Simulation summary

| Formula | Symmetry | Case | Theory | Remark | Result |
|---|---|---|---|---|---|
| SnSi₅ | P3m1 | (112̄0) surface, H-passivated thin film, t = 8.0 Å | PBE0 | - | electron affinity 2.96 eV |
| Hf₂CSn MAX phase | - | - | PBE | - | density of states within about 0.4 eV of the Fermi level 0.347 states/eV per atom |
| AuCuSn₂ | P6̄m2 | (112̄0) surface, 6.3 Å thick layer | r2SCAN | doubtful | density of states within about 0.2 eV of the Fermi level 0.392 states/eV per atom |
| CoNiSi₄ | P4/mmm | (101) surface, 9.2 Å thick layer | PBEsol | - | mean distance to the nearest neighbour 2.288 Å; distance between the film's outermost nuclei 7.621 Å; shortest distance between two atoms 2.262 Å |
| NbMo2 | P-3m1 | (0001) surface, 11.2 Å film | SevenNet-0 (machine-learned potential) | - | surface energy 3.13 J/m² |
| CuTeBr | Fddd | - | PBE+D3(BJ) | - | volume 26.2 Å³ per atom |
| Ag2VAlO4 | P-3m1 | neutral Ag vacancy, 32-atom cell | PBE | - | mean outward shift of the defect site's first shell of neighbours 0.113 Å; largest shift of a host atom 0.186 Å |
| Ta₂O₅ | Cmmm | neutral Ta-site vacancy, Ta-rich case, periodic cell with 28 atoms | LDA | doubtful: it includes the strain energy of another functional's geometry | defect formation energy 14.30 eV |
| In2NP | P3m1 | (11-20) surface, 3.8 Å film | PBEsol | - | computed smallest direct gap 1.710 eV |
| ordered MgS₀.₅Se₀.₅ | R3m | neutral Mg-site vacancy (next to 3 S and 1 Se), periodic cell with 32 atoms | r2SCAN | - | mean outward shift of the defect site's first shell of neighbours 0.209 Å; largest shift of a host atom 0.370 Å |
| SnGeBi₃SbTe₈ | Cm | - | PBE+D3(BJ) | - | computed band gap 0.23 eV |
| CdHgI4 | P-4m2 | Te substituting for I (next to 2 Cd), 25% Te | PBE+D3(BJ) | doubtful | net spin moment of the cell 0.327 μB; largest spin moment on one atom 0.155 μB |
| InFeO₃ | P6₃/mmc | neutral Fe-site vacancy, periodic cell with 30 atoms | LDA | - | density of states within about 0.4 eV of the Fermi level 0.463 states/eV per atom; spin polarisation near the Fermi level -51.22 %; net spin moment of the cell 12.77 μB; largest spin moment on one atom 2.479 μB |
| rock-salt NaF | - | Pb atom occupying a Na lattice site, on 1 of 16 sublattice sites | PBE | doubtful: it includes the strain energy of another functional's geometry | substitution energy 4.76 eV |
| Pb₂O₃ | P2₁/c | (010) surface, 11.5 Å thick layer | WC | - | computed band gap 0.87 eV |
| L10 IrV | - | (110) surface, 5.8 Å thick layer | r2SCAN | - | density of states within about 0.2 eV of the Fermi level 1.174 states/eV per atom |